DFT-r2SCAN run on Mn12Ho [I-4m2, no. 119] finished: G = 61.8 GPa, modulus of elasticity = 142 GPa, Poisson coefficient = 0.15, crystal density = 6.65 g cm⁻³, modulus of hydrostatic compression = 67.4 GPa, universal elastic anisotropy index = 0.31
r2SCAN+rVV10 run on C18H38Cl4CrO4Zn2 [P-1, no. 2] finished: m_e* at 2° from a = 31 m0
DFT-r2SCAN run on AuGeAs2 [I-42d, no. 122] finished: lightness in the CIE L*a*b* color space = 68, CIELAB a* = 2, CIELAB b* (+ yellow, − blue) = 3, CIE 1976 a,b chroma = 4
DFT-r2SCAN run on LuBiB2O6 [R-3, no. 148] finished: modulus of hydrostatic compression = 138 GPa
DFT-r2SCAN run on V2IrSrO8 [P-3m1, no. 164] finished: avg. Bader vol. (Sr) = 17.6 Å³, avg. Bader vol. (Ir) = 11.9 Å³, avg. Bader vol. (V) = 7.7 Å³, avg. Bader vol. (O) = 16.0 Å³
DFT-HSE06 run on C26H24N2O10S2Zn [P-1] finished: computed minimum vertical gap between the valence and conduction bands = 3.58 eV, computed band-gap energy (incl. SOC) = 3.56 eV
DFT-r2SCAN run on CrMoV2 [R-3m, no. 166] finished: lightness in the CIE L*a*b* color space = 81, CIELAB a* = -1, CIELAB b* (+ yellow, − blue) = 0.00, CIE 1976 a,b chroma = 1
DFT-r2SCAN run on Au3Ca3Si [C2/m, no. 12] finished: ε_2^inter(0.5 eV) = 74, ε_2^inter(0.75 eV) = 36, ε_2^inter(1 eV) = 25, ε_2^inter(1.25 eV) = 20, ε_2^inter(1.5 eV) = 17, ε_2^inter(2 eV) = 11
r2SCAN shifted to the HSE06 gap run on Rb2AuF6 [C2/m] finished: n(0) = 1.67, optical dielectric constant = 2.79, index of refraction n for 589 nm light = 1.72, static electronic birefringence = 0.110, 589 nm birefringence = 0.165, direct absorption onset at α = 1 μm⁻¹ = 2.66 eV
r2SCAN shifted to the HSE06 gap run on PuYBaO6 [P-31c, no. 163] finished: direct absorption onset at α = 1 μm⁻¹ = 3.32 eV, computed optical absorption onset relative to E_g = 0.09 eV, direct absorption onset at α = 10 μm⁻¹ = 3.67 eV, optical absorption coefficient for vertical transitions at a wavelength of 589 nm = 0.00 per μm, maximum theoretical PV efficiency for a 0.5-micrometer-thick absorber (direct absorption only) = 2.1 %
DFT-r2SCAN run on L12 Cu3Pt finished: ε_2^inter(3 eV) = 11, ε_2^inter(5 eV) = 5.0
DFT-r2SCAN run on In2RhRu [P4/mmm, no. 123] finished: Ru 4d contribution to N(E_F) in states per eV per Ru atom = 0.69, Rh 4d contribution to N(E_F) in states per eV per Rh atom = 0.53, In 5s contribution to N(E_F) in states per eV per In atom = 0.007, In 5p contribution to N(E_F) in states per eV per In atom = 0.10